{"formula": "the transition state of the gas-phase reaction Ru(C2H5)Cp(CO)2 + cyclo[CH2SiH2CH2SiH2] → Ru(CH2SiH2CH2SiH2CH2CH3)Cp(CO)2", "case": "singlet path, step 2 of 2; second reactant: a molecular model of a carbosilane ring of two Si; surface modeled: a low-k organosilicate", "xc": "ωB97X-D3(BJ)", "Ru-C distance (bond that the reaction breaks) [Å]": 2.62, "Ru-C Mayer bond order (bond that the reaction breaks)": 0.14, "Si-C distance (bond that the reaction breaks) [Å]": 3.54, "Si-C Mayer bond order (bond that the reaction breaks)": 0.00, "Ru-C distance (bond that the reaction forms) [Å]": 2.16, "Ru-C Mayer bond order (bond that the reaction forms)": 0.76}
{"formula": "transition state of the gas-phase ligand exchange Ru(C2H5)Cp(CO)2 + AlH(CH3)2 → RuHCp(CO)2 + Al(C2H5)(CH3)2", "case": "singlet path", "xc": "ωB97X-D3(BJ)", "Ru-C distance (breaking bond) [Å]": 2.81, "Ru-C Mayer bond order (breaking bond)": 0.25, "Al-H distance (breaking bond) [Å]": 1.65, "Al-H Mayer bond order (breaking bond)": 0.58, "Ru-H distance (forming bond) [Å]": 2.28, "Ru-H Mayer bond order (forming bond)": 0.28}